Simulation summary

[PBEsol] MgRhH (P4/mmm): lowest principal resistivity ρ_min at room temperature (phonon scattering only) = 3.00 uOhm cm, ratio of the largest to the smallest principal resistivity = 2.30, phonon-limited electrical resistivity at 77 K from the Ziman formula = 0.59 uOhm cm, phonon-limited TCR at room temperature = 0.43 % per K, electron momentum relaxation time at room temperature (Drude model) = 29.1 fs, plasma frequency (PBEsol) = 5.91 eV
[r²SCAN] tetragonal Cd2 Pt4 Si1 (P4/mmm, No. 123): lowest principal resistivity ρ_min at room temperature (phonon scattering only) = 4.60 uOhm cm, ratio of the largest to the smallest principal resistivity = 1.60, phonon contribution to the resistivity at 77 K (Ziman formula, r2SCAN meta-GGA) = 1.16 uOhm cm, phonon-limited (1/ρ)(dρ/dT) at room temperature from r2SCAN = 0.355 % per K, Drude relaxation time at room temperature (r2SCAN) = 21.6 fs, r2SCAN plasma frequency = 6.08 eV
[PBEsol] RuGa2 (I4/mmm): lowest principal resistivity ρ_min at room temperature (phonon scattering only) = 22.49 uOhm cm, ratio of the largest to the smallest principal resistivity = 1.39, phonon-limited electrical resistivity at 77 K from the Ziman formula = 3.69 uOhm cm, phonon-limited TCR at room temperature = 0.37 % per K, electron momentum relaxation time at room temperature (Drude model) = 39.2 fs, plasma frequency (PBEsol) = 2.12 eV
[PBEsol] YRhH3 (Pm-3m): lowest principal resistivity ρ_min at room temperature (phonon scattering only) = 16.19 uOhm cm, ratio of the largest to the smallest principal resistivity = 1.00, phonon-limited electrical resistivity at 77 K from the Ziman formula = 2.44 uOhm cm, phonon-limited TCR at room temperature = 0.43 % per K, electron momentum relaxation time at room temperature (Drude model) = 9.1 fs, plasma frequency (PBEsol) = 5.77 eV
[PBEsol] Co3SnGe2 (P6/mmm): lowest principal resistivity ρ_min at room temperature (phonon scattering only) = 3.38 uOhm cm, ratio of the largest to the smallest principal resistivity = 15.77, electrical resistivity of a square nanowire 8 nm wide at room temperature = 5.3 uOhm cm
[r²SCAN] orthorhombic Al1 Cu6 Sn1 (Pmm2, No. 25): lowest principal resistivity ρ_min at room temperature (phonon scattering only) = 4.40 uOhm cm, ratio of the largest to the smallest principal resistivity = 1.51, phonon contribution to the resistivity at 77 K (Ziman formula, r2SCAN meta-GGA) = 0.95 uOhm cm, phonon-limited (1/ρ)(dρ/dT) at room temperature from r2SCAN = 0.358 % per K, Drude relaxation time at room temperature (r2SCAN) = 14.3 fs, r2SCAN plasma frequency = 7.85 eV
[PBEsol] tetragonal Ag2 Ge2 Sr1 (I4/mmm, No. 139): lowest principal resistivity ρ_min at room temperature (phonon scattering only) = 8.16 uOhm cm, ratio of the largest to the smallest principal resistivity = 1.89, phonon-limited electrical resistivity at 77 K from the Ziman formula = 2.19 uOhm cm, phonon-limited TCR at room temperature = 0.35 % per K, electron momentum relaxation time at room temperature (Drude model) = 13.7 fs, plasma frequency (PBEsol) = 5.48 eV
[r²SCAN] LiPd2Cd (P4/mmm): lowest principal resistivity ρ_min at room temperature (phonon scattering only) = 3.36 uOhm cm, ratio of the largest to the smallest principal resistivity = 1.38, phonon contribution to the resistivity at 77 K (Ziman formula, r2SCAN meta-GGA) = 0.74 uOhm cm, phonon-limited (1/ρ)(dρ/dT) at room temperature from r2SCAN = 0.359 % per K, Drude relaxation time at room temperature (r2SCAN) = 27.0 fs, r2SCAN plasma frequency = 6.64 eV